Within r2SCAN+rVV10, a single Ir adatom at an A-type step on Ir(111) with 50% Zn in the edge row, at every other site (remark: the adatom is metastable, as it's lower once it enters or rearranges the surface; the added element's arrangement is assumed) is found to have a nearest-neighbour distance to Ir at the foot of the step of 2.51 Å, a QTAIM charge at the foot of the step of -0.17 e and an absolute Hirshfeld spin moment at the foot of the step of 0.09 Bohr magnetons.